{"formula": "sodium lithium arsenide (NaLi2As)", "sg": "Fm-3m, No. 225", "xc": "r2SCAN", "electron band mass [m0]": 0.30}
{"formula": "TaHfC2", "sg": "R-3m", "xc": "rev-vdW-DF2", "DOS near E_F (about ±0.2 eV) [states/eV per atom]": 0.272, "mean carrier speed at the Fermi energy [10⁵ m/s]": 7.578}